Calculated properties

1. MgHg2ZnSe4 (space group Aem2): N12 (remark: doubtful: it includes the strain energy of another functional's geometry) relative energy E_rel (reference: I-42m ordering) 1.607 meV per atom
2. germanium diselenide (space group R-3m), on the lattice of HfSe2: vdW-DF-cx calculated E_gap 0.00 eV; vs observed: unstrained GeSe2 (amorphous): optical gap 2.1 eV (298 K)
3. SnCd3SeTe3 (space group R3m): r2SCAN hole eff. mass (directional harmonic avg.) 1.456 m_0
4. magnesium iron hydride (space group Fm-3m): r2SCAN E_form -0.32 eV atom⁻¹; vs observed: formation enthalpy -247.2 kJ/mol, or -0.2847 eV/atom
5. CoRh2Se4 (space group C2/m), +1.8% shear strain between [001] and [010]: PBEsol+DMFT long-time d-shell moment in the paramagnet (maximum over sites) 0.510 μ_B, largest instantaneous d-shell magnetic moment 1.461 μ_B, quasi-particle mass in units of the bare band mass 1.431
6. ordered LiMg0.5Cd0.5Sb (space group P-4m2): LDA elastic constant C13 30.43 GPa, elastic constant C33 72.21 GPa, elastic constant C44 30.78 GPa, VRH Poisson's ratio 0.251, vL (polycrystal) 4.166 km s⁻¹, transverse sound velocity vt of the polycrystalline aggregate 2.401 km s⁻¹
7. YHfNi2 (space group P4/mmm), on the lattice of YHfIr2: LDA DOS within ~0.2 eV of EF 0.718 states/eV per atom, Fermi velocity averaged over the Fermi surface 3.921 10⁵ m/s
8. hexagonal niobium diboride: HSEsol DOS within ~0.2 eV of EF 0.281 states/eV per atom, Fermi velocity averaged over the Fermi surface 9.793 10⁵ m/s
9. LaAgSb (space group P63/mmc): r2SCAN cell volume per atom 27.4 Å3/atom
10. La5Cd2Sn (space group I4/mcm), -3.6% biaxial strain in the (001) plane: HSE06 calculated E_gap 0.00 eV
11. C10H10F6IN2P (space group C2/m), -1.5% biaxial strain in the (100) plane, other dimensions held: r2SCAN+D4 (remark: doubtful) hole eff. mass (directional harmonic avg.) 1.630 m_0
12. Cu2HgGeSe2Te2 (space group Amm2), +3.6% uniaxial strain along [100]: PET-OMAD-S+D3(BJ) (machine-learned potential) total energy per atom referenced to zero strain 4.987 meV per atom, uniaxial stress (+ tensile, − compressive) 1.804 GPa
13. CuC2N3 (space group Cmcm): HSE06+D3 calculated Eg (direct) 4.139 eV
14. MgBeZn4S6 (space group Cm), +2% uniaxial strain along [100]: HSE06 electron band mass 0.24 m_0
15. ZnWO4 (space group C2): PBEsol E_form -1.86 eV atom⁻¹; vs observed: ZnWO4 (monoclinic, P2/c): formation enthalpy -1230.9 kJ/mol (298 K)
16. Pu (space group Fddd), +3.6% biaxial strain in the (010) plane, other dimensions held: r2SCAN DOS within ~0.2 eV of EF 2.224 states/eV per atom, Fermi velocity averaged over the Fermi surface 2.397 10⁵ m/s, total energy per atom referenced to zero strain 77.18 meV per atom, ⟨σ∥⟩ (tension positive) 17.91 GPa